Computed values

[PET-OMAD-S (machine-learned potential)] CdBe₄S₅ [R3m, rhombohedral]: formation energy = -0.9 eV/atom
[HSE06@PBE] SnMgO₂, nanosheet, isotropic in-plane strain of +2% (remark: doubtful: the k-points may have missed a band edge, or a crossing of bands): ionization potential = 5.8 eV
[PET-OMat-S (machine-learned potential)] Ag₅Ge₂ [R-3m, rhombohedral], (10-10) biaxial strain, ε = -1%: energy relative to the unstrained cell = 0.380 meV/atom, mean in-plane stress, positive in tension = -0.278 GPa
[MS2] SnGeSe4 [I-4]: calculated band gap = 1.9 eV